Computed values

PET-OMat-S (machine-learned potential) predicts that VMoC₂ (P3̄m1, no. 164) (remark: without LO-TO splitting) has a top optical phonon of 685 cm-1.

PET-MAD-S 1.6 (machine-learned potential) predicts that Pb₄MgS₄Se (Imm2, no. 44) (remark: without LO-TO splitting) has a top optical phonon of 272 cm-1.

PET-OMat-S+D3(BJ) (machine-learned potential) predicts that double perovskite CoFeLa₂O₆ (R3̄, no. 148) (remark: without LO-TO splitting) has a top optical phonon of 652 cm-1.

MACE-MPA-0 (machine-learned potential) predicts that RhCo3 (P63/mmc) (remark: without LO-TO splitting) has a top optical phonon of 242 cm-1.

MACE-MPA-0 (machine-learned potential) predicts that La2TaN3O (Immm) (remark: without LO-TO splitting) has a top optical phonon of 661 cm-1.

SevenNet-0 (machine-learned potential) predicts that Hf₆C₅O (C2/m, no. 12) (remark: without LO-TO splitting) has a top optical phonon of 628 cm-1.

PET-OMAD-S (machine-learned potential) gives AgSr₂ (Pnma, no. 62) (remark: without LO-TO splitting) a top optical phonon of 115 cm-1.

PET-MAD-S 1.6 (machine-learned potential) predicts that Pt₂GeBi (Pbcm, no. 57) (remark: without LO-TO splitting) has a top optical phonon of 211 cm-1.

GGA-PBEsol gives YZrGe (I4/mmm) (remark: without LO-TO splitting) a top optical phonon of 211 cm-1.

r²SCAN predicts that RuCo2Al (Fm-3m) (remark: without LO-TO splitting) has a top optical phonon of 325 cm-1.

GGA-PBEsol gives Zn₂RhBa (R3m, no. 160) (remark: without LO-TO splitting) a top optical phonon of 224 cm-1.

GGA-PBEsol predicts that SrHN (Cmcm, no. 63) (remark: without LO-TO splitting) has a top optical phonon of 3179 cm-1.

MACE-MPA-0 (machine-learned potential) predicts that Hf₂ScSi₂ (P4/mbm, no. 127) (remark: without LO-TO splitting) has a top optical phonon of 360 cm-1.

PET-OMat-S (machine-learned potential) gives MoTa₂Ti₆ (P3̄, no. 147) (remark: without LO-TO splitting) a top optical phonon of 221 cm-1.

GGA-PBEsol gives Au₃Ti₂ (P4/nmm, no. 129) (remark: without LO-TO splitting) a top optical phonon of 289 cm-1.

PET-OMAD-S (machine-learned potential) predicts that Sn₃CuAu₂ (C2/m, no. 12) (remark: without LO-TO splitting) has a top optical phonon of 205 cm-1.

GGA-PBEsol gives Au₂ScYGe₂ (P3m1, no. 156) (remark: without LO-TO splitting) a top optical phonon of 234 cm-1.

GGA-PBEsol gives Ir₅MoTi₄ (P4/mmm, no. 123) (remark: without LO-TO splitting) a top optical phonon of 307 cm-1.

GGA-PBEsol gives Y2Zn2Al (P4/mbm) (remark: without LO-TO splitting) a top optical phonon of 223 cm-1.

PET-MAD-S 1.6 (machine-learned potential) gives WCaRa₂O₆ (Fm3̄m, no. 225) (remark: without LO-TO splitting) a top optical phonon of 705 cm-1.

GGA-PBEsol predicts that YNiSn (P-62m) (remark: without LO-TO splitting) has a top optical phonon of 214 cm-1.

SevenNet-0 (machine-learned potential) predicts that Co₄Cr (I4/m, no. 87) (remark: without LO-TO splitting) has a top optical phonon of 238 cm-1.

SevenNet-0 (machine-learned potential) predicts that Mg6MnGa2 (P-62m) (remark: not the ground state; without LO-TO splitting) has a top optical phonon of 213 cm-1.

GGA-PBEsol predicts that Ag₂ScY₃ (P4/mmm, no. 123) (remark: without LO-TO splitting) has a top optical phonon of 176 cm-1.